Computed values

When the reaction H2O → OH* + H* (dissociative adsorption) on bare Ru(0001) surface (1.01 nm² supercell) is calculated with transition-state theory on r2SCAN+rVV10 (remark: this method missed its lab check on barriers), the log10 of the gas-surface reaction rate in s⁻¹ per free site at a reactant gas pressure of 1 Torr and 100 °C is 2.6, the log10 of the gas-surface reaction rate in s⁻¹ per free site at a reactant gas pressure of 1 Torr and 200 °C is 2.6, the log10 of the gas-surface reaction rate in s⁻¹ per free site at a reactant gas pressure of 1 Torr and 300 °C is 2.6, the log10 of the gas-surface reaction rate in s⁻¹ per free site at a reactant gas pressure of 1 Torr and 400 °C is 2.7, the log10 of the rate constant in s⁻¹ from the adsorbed state at 100 °C is 3.4 and the log10 of the rate constant in s⁻¹ from the adsorbed state at 200 °C is 5.3.